Crystal & Case & Theory & Remark & Result \\
\hline
a free-standing (101) film of 3 cation layers cut from monoclinic (P21/c) HfO2 & bare & r2SCAN+rVV10 & not checked against measurements; the film left that phase as it relaxed, and what it became depends on the search & effective coordination number in cation layer 1 (counted from the surface, mean of both faces) 4.6; effective coordination number in cation layer 2 (counted from the surface, mean of both faces) 5.0 \\
free-standing wurtzite (P6_3mc) AlN(10$\bar{1}$0) slab with 6 cation layers & cell: 2×1, cell area: 31 Å², NH$_{3}$ uptake: 2 per face per cell & r2SCAN+rVV10 & not checked against measurements & effective coordination number in cation layer 1 (counted from the surface, mean of both faces) 4.0; effective coordination number in cation layer 2 (counted from the surface, mean of both faces) 4.0; effective coordination number in cation layer 3 (counted from the surface, mean of both faces) 4.0 \\
a free-standing (100) film of 8 cation layers cut from rutile (P42/mnm) GeO2 & bare & r2SCAN+rVV10 & not checked against measurements & effective coordination number in cation layer 1 (counted from the surface, mean of both faces) 4.8; effective coordination number in cation layer 2 (counted from the surface, mean of both faces) 6.0; effective coordination number in cation layer 3 (counted from the surface, mean of both faces) 6.0; effective coordination number in cation layer 4 (counted from the surface, mean of both faces) 6.0 \\
a free-standing (112) film of 12 cation layers cut from tetragonal (P42/nmc) Hf0.5Zr0.5O2 & indexed on a 3.6 × 3.6 × 5.2 Å cell, Hf and Zr in alternate planes, bare & r2SCAN+rVV10 & not checked against measurements; it may have no barrier to the lower form; only metastable & effective coordination number in cation layer 1 (counted from the surface, mean of both faces) 5.2; effective coordination number in cation layer 2 (counted from the surface, mean of both faces) 5.9; effective coordination number in cation layer 3 (counted from the surface, mean of both faces) 6.6; effective coordination number in cation layer 4 (counted from the surface, mean of both faces) 6.4; effective coordination number in cation layer 5 (counted from the surface, mean of both faces) 6.7; effective coordination number in cation layer 6 (counted from the surface, mean of both faces) 6.7 \\
freestanding ZrO$_{2}$ membrane with (010) faces and 6 cation layers, derived from the monoclinic P21/c polymorph & surface peroxide formed by adding 2 O to each face of the 27 Å² cell & r2SCAN+rVV10 & not checked against measurements & effective coordination number in cation layer 1 (counted from the surface, mean of both faces) 8.0; effective coordination number in cation layer 2 (counted from the surface, mean of both faces) 6.8; effective coordination number in cation layer 3 (counted from the surface, mean of both faces) 6.6 \\
(100) slab in vacuum with 4 cation layers cleaved from bulk α-PbO$_{2}$-type TiO$_{2}$ (space group Pbcn) & indexed with a = 4.5 Å, b = 5.5 Å, c = 4.9 Å, no adsorbates & r2SCAN+rVV10 & not checked against measurements & effective coordination number in cation layer 1 (counted from the surface, mean of both faces) 4.5; effective coordination number in cation layer 2 (counted from the surface, mean of both faces) 5.8 \\
unsupported ultrathin film of rutile-phase SnO$_{2}$ (P42/mnm) consisting of 5 cation planes parallel to (110) & unpassivated & r2SCAN+rVV10 & not checked against measurements & effective coordination number in cation layer 1 (counted from the surface, mean of both faces) 5.35; effective coordination number in cation layer 2 (counted from the surface, mean of both faces) 6.0; effective coordination number in cation layer 3 (counted from the surface, mean of both faces) 6.0 \\
free-standing (0001) film of 10 cation layers cut from layered hexagonal (P63/mmc) GaN & indexed with a = 3.3 Å, b = 3.3 Å, c = 4.7 Å, no adsorbates & r2SCAN+rVV10 & not checked against measurements & effective coordination number in cation layer 1 (counted from the surface, mean of both faces) 3.4; effective coordination number in cation layer 2 (counted from the surface, mean of both faces) 3.5; effective coordination number in cation layer 3 (counted from the surface, mean of both faces) 3.5; effective coordination number in cation layer 4 (counted from the surface, mean of both faces) 3.5; effective coordination number in cation layer 5 (counted from the surface, mean of both faces) 3.5 \\
theta-Al$_{2}$O$_{3}$ (001) slab model (space group C2/m, 6 cation layers, no substrate) & indexed using lattice parameters 11.8, 2.9 and 5.6 Å, 2×1 simulation cell, 3 H$_{2}$O per 34 Å² added to each of the two surfaces & r2SCAN+rVV10 & not checked against measurements; some molecules are loosely bound and turn easily; sensitive to the arrangement of H & effective coordination number in cation layer 1 (counted from the face with the higher vacuum level) 4.9; effective coordination number in cation layer 2 (counted from the face with the higher vacuum level) 4.9; effective coordination number in cation layer 3 (counted from the face with the higher vacuum level) 4.9; effective coordination number in cation layer 4 (counted from the face with the higher vacuum level) 4.9; effective coordination number in cation layer 5 (counted from the face with the higher vacuum level) 4.9; effective coordination number in cation layer 6 (counted from the face with the higher vacuum level) 4.9 \\